O substituting for N in a stack of amorphous HfO2 sandwiched between TiN(001) electrodes, in the electrode, 4.2 Å from interface 1, coordinated by 6 Ti, 8.6×10¹³ cm⁻²
functional: r2SCAN
remark: one site in one model; not checked against measurements
formation energy at the electrode's Fermi level (against O2 molecules and N2 molecules): -1.70 eV

O vacancy in an W(110)–m-HfO2(010)–W(110) sandwich containing 5.6 surplus O atoms per nm², d = 1.8 Å from the electrode's outermost plane, interface 1, 2 Hf + 2 W coordination, 9.4×10¹³ cm^-2
functional: HSE06
remark: one site in one model; includes a wider rearrangement of the stack; not checked against measurements
formation energy at the electrode's Fermi level (against O2 molecules): 4.69 eV
scavenging energy to move this site's O into the electrode (negative if favourable) (between the electrode's inner atoms): 5.25 eV
energy to move this site's O to the nearer interface (negative if favourable): 0.91 eV

C on O's site in a stack of amorphous Al2O3 between Mo(110) electrodes, in the electrode's outer plane at interface 1, at a site bonded to 1 Al + 3 Mo, 8.9×10¹³ per cm²
functional: r2SCAN
remark: one site in one model; the defect moves or rebonds away from this site; not checked against measurements
formation energy at the electrode's Fermi level (against graphite and O2 molecules): 4.71 eV

F_i in a supercell of m-HfO2(001) between Ti3AlC(001) electrode slabs, 4.1 Å into the electrode, measured from interface 1, 7.5×10¹³/cm²
functional: LAK
remark: one site in one model; not checked against measurements
formation energy at the electrode's Fermi level (against F2 molecules): -2.32 eV

interstitial H atom in a stack of amorphous SiO2 between two Ru(0001) electrodes, with 1.1 excess O atoms per nm², 6.2 Å off the electrode's outermost plane at interface 1, located in a-SiO2, 10.5×10¹³ per cm²
functional: HSE06
remark: one site in one model; the defect moves or rebonds away from this site; run without spin; only one void was searched; not checked against measurements
formation energy at the electrode's Fermi level (against H2 molecules): 1.08 eV

O-site Cl in an o-phase Hf0.5Zr0.5O2 capacitor with W(001) top and bottom electrodes, d = 2.3 Å from the electrode's outermost plane, interface 1, 2 Hf + 1 W coordination, 7.5×10¹³ cm^-2
functional: r2SCAN
remark: one site in one model; includes a wider rearrangement of the stack; not checked against measurements
formation energy at the electrode's Fermi level (against Cl2 molecules and O2 molecules): 3.14 eV

Ru vacancy in a stack of amorphous HfO2 between Ru(0001) electrodes, in the electrode, 4.2 Å from interface 1, coordinated by 12 Ru, 10.5×10¹³ cm⁻²
functional: PBEsol
remark: one site in one model; not checked against measurements
formation energy at the electrode's Fermi level (against hcp Ru): 3.03 eV

Al on Hf's site in a stack of monoclinic HfO2(010) between Mo(110) electrodes with 5.6 more O per nm², 3.3 Å from the electrode's outer plane at interface 1, in the monoclinic HfO2, at a site bonded to 7 O, 9.4×10¹³ per cm²
functional: r2SCAN
remark: one site in one model; includes another atom's leaving its site; not checked against measurements
formation energy at the electrode's Fermi level (against fcc Al and hcp Hf): 2.03 eV

O interstitial in a TaN(001)-electroded amorphous Al2O3 stack with 4.8 extra O atoms per nm² of area, interface 2, 2.0 Å from the electrode's surface plane, 8.0×10¹³ /cm²
functional: PBEsol
remark: one site in one model; the defect moves or rebonds away from this site; includes a wider rearrangement of the stack; not checked against measurements
formation energy at the electrode's Fermi level (against O2 molecules): -3.10 eV

Ru on Al's site in a stack of amorphous Al2O3 between Ru(0001) electrodes, 2.0 Å from the electrode's outer plane at interface 1, at a site bonded to 3 O + 2 Ru, 10.5×10¹³ per cm²
functional: r2SCAN
remark: one site in one model; not checked against measurements
formation energy at the electrode's Fermi level (against hcp Ru and fcc Al): 4.63 eV

H_i in a supercell of a-ZrO2 between TiN(001) electrode slabs with an added 5.2 O per nm², 8.1 Å off the electrode's outermost plane at interface 1, located in a-ZrO2, 8.6×10¹³ per cm²
functional: HSE06
remark: one site in one model; includes a wider rearrangement of the stack; only one void was searched; not checked against measurements
formation energy at the electrode's Fermi level (against H2 molecules): -0.01 eV

oxygen vacancy in TiN(001)/a-Al2O3/TiN(001) stack (+5.2 O/nm²), N = 8.6×10¹³ cm⁻², a-Al2O3 site coordinated to 3 Al, 3.8 Å from the electrode's outermost plane at interface 2
functional: r2SCAN
remark: one site in one model; includes a wider rearrangement of the stack; not checked against measurements
formation energy at the electrode's Fermi level (against O2 molecules): 4.87 eV
scavenging energy to move this site's O into the electrode (negative if favourable) (between the electrode's inner atoms): 6.37 eV
scavenging energy to move this site's O into the electrode (negative if favourable) (in a vacancy of N that the electrode already has): 0.01 eV

Si substituting for Hf in a stack of amorphous HfO2 sandwiched between TaN(001) electrodes, d = 2.4 Å from the electrode's outermost plane, interface 1, 1 N + 6 O coordination, 8.0×10¹³ cm^-2
functional: PBEsol
remark: one site in one model; includes a wider rearrangement of the stack; not checked against measurements
formation energy at the electrode's Fermi level (against Si and hcp Hf): 2.92 eV

an O vacancy in a stack of amorphous Al2O3 between Pt(111) electrodes, 7.5 Å from the electrode's outer plane at interface 1, in the amorphous Al2O3, at a site bonded to 3 Al, 9.9×10¹³ per cm²
functional: r2SCAN
remark: one site in one model; includes another atom's leaving its site; includes a wider rearrangement of the stack; a lone defect's would differ; not checked against measurements
formation energy at the electrode's Fermi level (against O2 molecules): 3.44 eV
scavenging energy to move this site's O into the electrode (negative if favourable) (between the electrode's inner atoms): 4.32 eV
energy to move this site's O to the nearer interface (negative if favourable): 2.45 eV

La_Si in the TiN(001)/a-SiO2/TiN(001) stack with 1.7 excess O per nm², d = 2.9 Å from the electrode's outermost plane, interface 1, 1 N + 3 O coordination, 8.6×10¹³ cm^-2
functional: LAK
remark: one site in one model; the defect moves or rebonds away from this site; not checked against measurements
formation energy at the electrode's Fermi level (against double hcp La and Si): -2.54 eV

oxygen vacancy in TiN(001)/a-Ta2O5/TiN(001) stack (+5.2 O/nm²), N = 8.6×10¹³ cm⁻², a-Ta2O5 site coordinated to 3 Ta, 8.6 Å from the electrode's outermost plane at interface 1
functional: HSE06
remark: one site in one model; includes a wider rearrangement of the stack; a lone defect's would differ; not checked against measurements
formation energy at the electrode's Fermi level (against O2 molecules): 3.72 eV
scavenging energy to move this site's O into the electrode (negative if favourable) (on an inner site of the electrode's N, which is pushed towards the interface or into it): 3.95 eV
scavenging energy to move this site's O into the electrode (negative if favourable) (in a vacancy of N that the electrode already has): -0.55 eV
energy to move this site's O to the nearer interface (negative if favourable): 2.63 eV